## the reaction CH3CH2C(O)CHCHCHCH* + O* → CH3CH2C(O)CHCHCHC* + OH* on Ru(0001)
rev-vdW-DF2 results
C-H distance in the transition state (breaking bond): 1.47 Å
H-O distance in the transition state (forming bond): 1.27 Å
magnitude of the transition state's imaginary frequency (rigid slab): 1583 cm-1
net Bader charge on the adsorbate in the transition state: -1.61 e
zero-point correction to the forward barrier: -0.11 eV